At the HSE06 level, strontium orthoplumbate [#55] shows a smallest HSE06 direct gap between the first and second conduction bands near the band edge (up to 5 eV) of 1.14 eV. According to r2SCAN, Cu7AgSb8F48 [#225] has a bulk modulus B of 54 GPa. At the r2SCAN level, the (010) face of FeMn2Sr8N8 [#12] shows a vacuum work function of 2.65 eV. At the r2SCAN level, Na2Ti3O7 [P21/m] shows a G of 46 GPa and a Young modulus of 121 GPa. According to DD-RSH-CAM, as a correction to r²SCAN+rVV10, the (112) face of Si2BP [#122] (remark: about 0.5 eV less on a face of like energy) has a DD-RSH-CAM electron affinity of 4.58 eV and an ionisation potential of the most stable crystal face calculated with DD-RSH-CAM of 5.49 eV. At the r²SCAN+rVV10 level, MgNa2Cl4 [#55] shows an E_f of -2.18 eV per atom. At the r²SCAN+U level, W7Sb(P2O7)8 [P-1] shows a G of 42 GPa and a Young modulus of 102 GPa. At the r²SCAN+rVV10 level, the (10-11) surface of CoAs [P63/mmc] shows a vacuum work function of 4.82 eV.